First-principles data

Compound; System; Functional; Remark; Result
H-covered Si(110) surface, apart from the reacting sites; reaction GeH3Cl(g) → GeH3* + Cl* (dissociative adsorption) at two bonded surface atoms (bare Si and bare Si), 1.25 nm² supercell; r²SCAN+rVV10; -; "bond distance of the new Ge-Si bond in the product state 2.40 Å; bond distance of the new Cl-Si bond in the product state 2.09 Å"
hydrogen-covered Si0.5Ge0.5 (001) surface with 2×1 periodicity, apart from the reaction site; reaction Ge2H6(g) → GeH3* + GeH3* (dissociative adsorption) at the two atoms of one dimer (bare Si and bare Si), 2.46 nm² supercell; r²SCAN+rVV10; one random arrangement of the alloy; "bond length d_Ge–Si in the reaction product (shorter of two new bonds) 2.37 Å; longer of the two new Ge-Si bond distances in the product 2.37 Å"